{"compound": "YNiIrSi2", "space_group": "I-4m2", "method": "DFT (r2SCAN)", "nearest-neighbour bond length d(Ir–Si) [angstrom]": 2.36, "nearest-neighbour bond length d(Ni–Si) [angstrom]": 2.36, "nearest-neighbour bond length d(Y–Si) [angstrom]": 3.06}